* BaPbTi2O6 (Amm2), +1.6% uniaxial strain along [010]: PET-OMAD-S (machine-learned potential) volume per atom 12.7 Å³/atom
* Fe2Mn3Pt2Ni (Pmm2): r²SCAN volume per atom 13.6 Å³/atom